Si-terminated C54-TiSi2(111) with an adlayer of I atoms, cell cross-section 1.36 nm^2 / rev-vdW-DF2 / φ (coverage 0.7 nm⁻²): 4.79 eV / q_Bader per adsorbate (average, 0.7 nm⁻²): -0.39 e / φ (coverage 2.2 nm⁻²): 4.90 eV / q_Bader per adsorbate (average, 2.2 nm⁻²): -0.39 e / φ (coverage 3.7 nm⁻²): 4.79 eV / q_Bader per adsorbate (average, 3.7 nm⁻²): -0.38 e
isolated neutral Sr–Cs diatomic system, lowest state found, referenced to the free atoms / scalar-relativistic ωB97M-V (remark: not checked against measurements) / interaction energy ΔE_int at 1.4 Å: 72.38 eV / interaction energy ΔE_int at 1.5 Å: 52.91 eV / interaction energy ΔE_int at 1.6 Å: 38.63 eV / interaction energy ΔE_int at 1.8 Å: 21.25 eV / interaction energy ΔE_int at 2 Å: 12.03 eV / interaction energy ΔE_int at 2.2 Å: 7.020 eV
isolated neutral N–Al diatomic system, spin treatment: unrestricted, state: lowest found / scalar-relativistic CCSD(T) (remark: unlike r2SCAN's) / number of excess majority-spin electrons at a distance of 0.125 Å: 2 / number of excess majority-spin electrons at a distance of 1.5 Å: 0.00
fluorinated (10-10) facet of wurtzite-phase ZnO carrying 11.9 F per square nanometre, reaction Zn* + 2 F* + SiCl4(g) → Zn vacancy + ZnFCl(g) + SiFCl3(g) at a top Zn atom (originally bonded to 4 F and 1 O), 1.34 nm^2 surface supercell / ωB97M-V//r2SCAN+rVV10 (remark: r2SCAN+rVV10 missed its lab check on which materials etch; the surface is metastable, as it has a lower form) / energy change of the overall reaction per etched atom: 1.47 eV
amorphous In-Zn-O with In:Zn = 1:3, O atom (bonded to 3 In and 1 Zn; 3.03 Å from the defect) at an O vacancy holding two H (charge 0; as two H on metals; the missing O was bonded to 1 In and 3 Zn; nearest metals Zn at 1.9 Å, Zn at 2.1 Å, Zn at 2.2 Å, In at 2.3 Å and Zn at 3.0 Å) / r2SCAN meta-GGA (remark: such values missed their lab check; a learned potential made the glass) / ¹⁷O quadrupolar coupling constant C_Q: 1.68 MHz / EFG asymmetry parameter η: 0.71
clean (010) face of orthorhombic NiSi (Pnma, shortest axis b), C atom (bonded to 3 H and Si; one of 3 alike) of intact adsorbed SiHMe3, adsorbed at a surface density of 0.89 × 10¹⁴ per cm² / r2SCAN+rVV10 (remark: the thin slab distorts; the surface is metastable, as it has a lower form) / internuclear distance of the carbon-hydrogen bond: 1.09 Å / internuclear distance of the carbon-silicon bond: 1.86 Å / vertical distance above the highest heavy atom of the adsorbate-free surface: 3.9 Å
amorphous Si3N4 with 4.3 NH2 and 4.3 NH per nm², reaction [C5H7O2]* + Ru(dmbd)(CO)3 → [C5H7O2]Ru(dmbd)(CO)2* + CO (Ru(dmbd)(CO)3 = tricarbonyl(2,3-dimethylbutadiene)ruthenium) at a full inhibitor layer of acetylacetone (enol) (bound by Hacac + NH2* → C5H7O2* + NH3; 3.4 per nm²), 1.16 nm² cell / optB88-vdW//r2SCAN+rVV10 (remark: not checked against measurements; its edge-sharing tetrahedra may be unusually reactive; one patch of a glass that a learned potential made; the slab has a lower form) / energy change of reaction from isolated reactants to adsorbed products: 0.28 eV / net reaction energy with reactants and products at infinite separation: 0.57 eV
nickel monoaluminide [Pm-3m], isolated 0.74 nm thick (111) slab, conduction along [1-21] at 300 K, ordered array of 7.1 hydrogen adatoms per nm² on the upper face of 9 atomic layers ending in aluminum on both sides / PBEsol on rescaled r2SCAN geometries (remark: not checked against measurements) / ballistic conductance per width G/W at -0.2 eV relative to the Fermi level: 8.20 G₀/nm / ballistic conductance per width G/W at -0.1 eV relative to the Fermi level: 6.93 G₀/nm / ballistic conductance per width G/W at +0.1 eV relative to the Fermi level: 8.01 G₀/nm / ballistic conductance per width G/W at +0.2 eV relative to the Fermi level: 7.51 G₀/nm
gaseous Mo(NtBu)Cl2, name: (tert-butylimido)dichloromolybdenum / B2GP-PLYP-D3(BJ)//ωB97X-D3(BJ) (remark: not checked against measurements; a ground state's spin is unsure; spin-contaminated) / E(neutral) − E(anion) at the anion's equilibrium geometry: 1.62 eV
CF2 adsorbed on α-cristobalite SiO2(101) with 4.9 Si-CH3 per nm², coverage 0.61 per nm², intact / r2SCAN+rVV10 (remark: at best metastable, as a reacted form is lower in r2SCAN+rVV10) / closest nonbonded contact between adsorbate C and surface O: 2.90 Å / maximum adsorption-induced C–F bond length change: 0.004 Å
bare Cu(111) surface, reaction [C5H4N]* + Ru(tmm)(CO)3 → [C5H4N]Ru(tmm)(CO)2* + CO (Ru(tmm)(CO)3 = tricarbonyl(trimethylenemethane)ruthenium) at a full inhibitor layer of pyridine (bound by pyridine → C5H4N* + ½ H2; 4.7 per nm²), less one molecule per cell,, cell footprint 1.48 nm², gas pressure set to 10 Pa / transition-state theory on rev-vdW-DF2//r2SCAN+rVV10 (remark: not checked against measurements; from a constrained structure, not a true saddle; the final products' energy is unknown; with estimated vibrations) / lg(r_net / s⁻¹) per site, competing pathways excluded, T = 150 °C: -33.4 / lg(r_net / s⁻¹) per site, competing pathways excluded, T = 250 °C: -27.1 / lg(r_net / s⁻¹) per site, competing pathways excluded, T = 350 °C: -22.8
the reaction CH2N* → HCN* + H* on Hf/N-terminated HfN(100) / RPBE//rev-vdW-DF2 (remark: the program warned about an electronic state) / intrinsic activation energy of the surface step, from the adsorbed reactant: 0.89 eV
amorphous-phase InGaZnO4, O atom (bonded to 1 In, 1 Ga and 1 Zn; 3.64 Å from the defect) at interstitial H (charge +1; as a hydroxyl; nearest metals Zn at 2.3 Å, Ga at 2.5 Å, Zn at 2.6 Å, Ga at 2.7 Å and Zn at 3.4 Å) / r2SCAN meta-GGA (remark: not checked against measurements; a learned potential made the glass; without the cell's charged background, about 0.2 eV higher per unit of positive charge; with the core hole its sign may differ) / O 1s binding energy shift in the initial-state approximation, relative to the O mean in the pristine film: 0.39 eV / defect-induced initial-state shift in the O 1s binding energy of the same atom: 0.18 eV
the aqueous cleavage of the Si-O bond of Si(OH)F2-OSiH3 (a cluster model of SiO2) by F⁻, 2 further explicit waters, etchant at 1 mol/L, associative path / ωB97M-V/C-PCM//B3LYP-D4 (remark: this method missed its lab check; the change with temperature is unreliable) / log₁₀(k_TST/s⁻¹) per bond (80 °C, [etchant] = 1 M): 0.9
bare Mo(110) against SiOCH (modelled by methylated amorphous SiO2 with 2.8 Si-CH3 and 1.4 OH per nm²), initial uptake of tetrakis(dimethylamido)molybdenum with no inhibitor, precursor pressure at the surface 10 Pa / transition-state theory on optB88-vdW//r2SCAN+rVV10 (no better than guessing on published processes) (remark: r2SCAN+rVV10 missed its lab check on sticking probabilities; first steps on ideal surfaces, not a film's selectivity; one patch of a glass that a learned potential made; the slab may have a lower form; this approach missed its lab check on selectivity; uptake on Mo(110) may be too high) / log10(R_Mo(110)/R_SiOCH) for uptake at 150 °C: 0.0 / log10(R_Mo(110)/R_SiOCH) for uptake at 250 °C: 0.0 / log10(R_Mo(110)/R_SiOCH) for uptake at 350 °C: 0.0
amorphous In-Ga-O with In:Ga = 1:1, O atom (bonded to 2 In and 2 Ga at 1.94 to 2.25 Å), pristine, quenched model 2 / r2SCAN with semicore states (remark: such values missed their lab check; a learned potential made the glass) / ¹⁷O quadrupolar coupling constant C_Q: 2.37 MHz